Calculated properties

According to r2SCAN, a (02-21)-oriented surface of rhombohedral Mn5Al8 has an E_surf of 1.53 J/m2.
At the r2SCAN level, a (010)-oriented surface of CuMg2GaS4 in Pmn21 shows an E_surf of 0.57 J/m2.